Computed values

At the r2SCAN molecular dynamics level, the Mg primary knock-on atom (PKA) in cubic magnesium monoxide (MgO) (#225) (PKA coordinated by 6 O, 184-atom supercell, 0 K, recoil direction [-0.1 0.11 -1], 8° from the direction to a bonded neighbor, impact parameter 0.3 Å with the O atom 2.1 Å ahead) shows a farthest excursion of the struck atom (after a recoil of 61.6 eV) of 2.01 Å, a farthest excursion of the struck atom (after a recoil of 74 eV) of 2.30 Å, a farthest excursion of the struck atom (after a recoil of 88.7 eV) of 4.78 Å, a farthest excursion of the struck atom (after a recoil of 97.2 eV) of 4.71 Å and a farthest excursion of the struck atom (after a recoil of 106 eV) of 4.33 Å. At the r2SCAN molecular dynamics level, the C primary knock-on atom (PKA) in cubic carbon (C) (#227) (PKA coordinated by 4 C, 184-atom supercell, 0 K, recoil direction [-1 0.19 0], 47° from the direction to a bonded neighbor, impact parameter 0.7 Å with the C atom 3.5 Å ahead) shows a farthest excursion of the struck atom (after a recoil of 11.9 eV) of 0.85 Å, a farthest excursion of the struck atom (after a recoil of 17.2 eV) of 1.16 Å, a farthest excursion of the struck atom (after a recoil of 20.6 eV) of 1.48 Å, a farthest excursion of the struck atom (after a recoil of 24.8 eV) of 1.78 Å, a farthest excursion of the struck atom (after a recoil of 29.7 eV) of 1.98 Å and a farthest excursion of the struck atom (after a recoil of 32.6 eV) of 2.10 Å.